First-principles data

compound	space group	theory	result
C2EuN2O2	R3c, no. 161	r²SCAN	bandgap pressure coefficient α_P -49.5 meV/GPa; calculated volume deformation potential of the band gap a_V 2.68 eV; calculated derivative of the smallest direct gap with respect to ln V 2.66 eV; slope of ln(magnetic moment) vs. ln(volume) -0.01; incompressibility K 54.2 GPa
CaPdPt intermetallic	Imma, no. 74	r²SCAN	bare Drude plasma energy 4.38 eV; lowest of the three principal unscreened plasma energies 3.83 eV; energy of the lowest plasmon mode 9.23 eV; quasi-static Q_LSPR (−ε_1/ε_2) at 633 nm 0.63; solar absorptance at zero transmittance 38 %; visible transmittance T_vis at a film thickness of 10 nm 32 %